Measurements on undoped CeO2 (Fm-3m) find a band gap of 3.2 eV (approximate value).
Q: What does PBE0-1/3 give for Ge_{O} in cubic CeO2 (doped with 12.5% germanium)?
A: The calculated widest gap near the Fermi level is 2.465 eV and the calculated gap between filled and empty levels is 2.314 eV.

Task: estimate the r2SCAN meta-GGA result for the (10-10) surface of NbTi2C3 in P-3m1 (5.3 Å film).
Answer: work function 3.92 eV

Q: What does r2SCAN+SOC give for Sr2Ag4Zn3In in P-4m2?
A: The density of states within about 0.4 eV of the Fermi level is 0.449 states/eV per atom.

Q: What does SevenNet-l3i5 (machine-learned potential) give for Sn_{In} (site 1 of 4) in In4Al3P6As in R3m (1-in-12 replacement)?
A: The substitution energy is 0.45 eV.

Experimentally, Au (Fm-3m) has a mean surface energy of 1.35 J/m².
Q: What does mBEEF give for the (11-20) surface of hcp Au in P63/mmc (8.6 Å film) (remark: doubtful: it includes the strain energy of another functional's geometry)?
A: The surface energy is 0.74 J/m².

Task: estimate the HSE06 hybrid DFT result for a (100) slab of CaRuCuSi2 (approximately 8 Å thick, with Mg on the outermost Ca sites).
Answer: density of states within about 0.2 eV of the Fermi level 0.490 states/eV per atom

Task: estimate the optB88-vdW result for Zn3PbSe4 in Pm-3m.
Answer: density of states within about 0.4 eV of the Fermi level 0.179 states/eV per atom

Task: estimate the MGGAC result for a neutral Pd-on-Pt antisite in MgPtPdAu in Pmmm (32-atom cell).
Answer: density of states within about 0.4 eV of the Fermi level 0.474 states/eV per atom

Task: estimate the DFT (PBEsol) result for Na substituting for Sr (site 1 of 2) in BaSr2Cu in R3m (1 in 14).
Answer: density of states within about 0.4 eV of the Fermi level 1.014 states/eV per atom

Q: What does HSE06 hybrid DFT give for Ta2Se3 (010) in P21/m (10.1 Å slab)?
A: The calculated smallest direct gap is 0.506 eV.

As measured, undoped HgO (montroydite, Pnma) has a band gap of 1.9 eV.
Task: estimate the rVV10 result for As_{O} in montroydite (HgO) (1-in-16 replacement) (remark: doubtful).
Answer: calculated widest gap near the Fermi level 0.229 eV

Task: estimate the SevenNet-0 (machine-learned potential) result for Pt2PdTe6 in P-31m (remark: without LO-TO splitting).
Answer: highest zone-center phonon frequency 125 cm⁻¹

Q: What does DFT (PBEsol) give for Vac_{Cl}× in Na2H4AlO4Cl in P4/nmm (relative to the pure elements, supercell of 48 atoms)?
A: The formation energy is 4.24 eV.

Task: estimate the r2SCAN meta-GGA result for Se_{Te} (next to 2 Cd and 2 Mg) in MgCd2STe2 in Cm (1-in-12 replacement).
Answer: substitution energy -0.58 eV

Q: What does DFT (PBEsol) give for YSc2N3 in P4/nmm?
A: The volume is 12.3 Å³ per atom.

Q: What does r2SCAN meta-GGA give for SnSi3C (010) in Imm2 (5.6 Å slab)?
A: The mean distance to the nearest neighbour is 2.154 Å, the distance between the film's outermost nuclei is 4.751 Å and the shortest distance between two atoms is 1.361 Å.

Q: What does r2SCAN meta-GGA give for In substituting for Mo in MoO3-II in P21/m (1 in 8) (remark: doubtful: it includes the strain energy of another functional's geometry)?
A: The substitution energy is 7.48 eV.

Task: estimate the r2SCAN meta-GGA result for LaPbSbO6 (11-20) in P312 (8.2 Å slab).
Answer: surface energy 1.20 J/m²

Q: What does DFT-LDA give for Vac_{S}× (site 2 of 3) in TiMn2S6 in P-3m1 (36-atom supercell) (remark: doubtful: the moment doesn't fit the electron count, so bands are partly filled on this k-mesh)?
A: The net spin moment of the cell is 25.25 μB and the largest spin moment on one atom is 3.621 μB.

Task: estimate the vdW-DF3-opt2 result for Pb_{Nb} in HfNb2Mo in P4/mmm (1-in-16 replacement).
Answer: density of states within about 0.4 eV of the Fermi level 1.104 states/eV per atom

Q: What does DFT (PBEsol) give for a neutral Zr-on-Pt antisite (site 2 of 4) in ZrTi3Pt4Si4 in Pm (24-atom cell, from the pure elements)?
A: The formation energy is 2.60 eV.

Task: estimate the DFT-LDA result for VIr2 in I41/amd (remark: doubtful: it includes the strain energy of another functional's geometry).
Answer: formation energy -0.47 eV per atom

Task: estimate the HSEsol result for the (001) surface of AgCu3In in P-1 (12.1 Å film).
Answer: work function 4.34 eV

Task: estimate the r2SCAN meta-GGA result for BaTiBi3 (10-10) in P63/mmc (6.5 Å slab).
Answer: density of states within about 0.2 eV of the Fermi level 0.944 states/eV per atom

Q: What does r2SCAN+rVV10 give for Zr2Ni4GaSb in C2/m?
A: The density of states within about 0.4 eV of the Fermi level is 0.501 states/eV per atom.

Q: What does DFT-LDA give for Cd substituting for Sn (site 2 of 5) in Y2Rh3Sn5 in Cmc21 (10% Cd)?
A: The density of states within about 0.4 eV of the Fermi level is 0.514 states/eV per atom.

Q: What does DFT (PBEsol) give for In_{Ga} (2-fold site) in SrNi2Ga9 in P6/mmm (1-in-18 replacement) (remark: doubtful: the cell's symmetry or starting geometry may have kept it from a lower structure)?
A: The substitution energy is 0.71 eV.

Task: estimate the r2SCAN meta-GGA result for Sn4SbP2 (10-11) in R-3m (7.0 Å slab).
Answer: surface energy 0.47 J/m²

Q: What does MS-PBEl give for B_{i}× in Ti5Nb3C4 in Cm (24-atom supercell)?
A: The density of states within about 0.4 eV of the Fermi level is 0.524 states/eV per atom.

Q: What does HSE06 hybrid DFT give for BaGa3Si in I4mm?
A: The density of states within about 0.4 eV of the Fermi level is 0.206 states/eV per atom.

Task: estimate the DFT (PBEsol) result for Sc2Se3 (010) in P21/m (13.3 Å slab).
Answer: surface energy 0.76 J/m²

Q: What does r2SCAN+rVV10 give for a two-dimensional (2D) nanosheet of Sb2SSe2 in R3m (3 layers thick) (remark: doubtful: the gap is so narrow that the bands may be inverted)?
A: The mean electron effective mass is 0.14 electron masses.